{"formula": "α-quartz SiO₂(101̄0) at 7.6 vicinal silanol groups/nm²", "case": "etch step (*O)SiF3 + HCl(g) → *OH + SiClF3(g) (HCl breaking the last Si-O back bond; once the site has reacted with 2 HF), 1.31 nm² cell", "xc": "transition-state theory on r2SCAN+rVV10", "remark": "this method missed its lab check on barriers; a higher saddle may lie on the way", "log base 10 of the number of barrier crossings per second per open site from the gas at 25 °C and 1 Torr": -16.3, "log base 10 of the number of barrier crossings per second per open site from the gas at 250 °C and 1 Torr": -8.6, "log base 10 of the number of barrier crossings per second per open site from the gas at 600 °C and 1 Torr": -4.3, "log10 of the rate constant in s⁻¹ for passage from the adsorbed state through the TS at 25 °C": -13.0, "log10 of the rate constant in s⁻¹ for passage from the adsorbed state through the TS at 250 °C": -2.3, "log10 of the rate constant in s⁻¹ for passage from the adsorbed state through the TS at 600 °C": 3.3}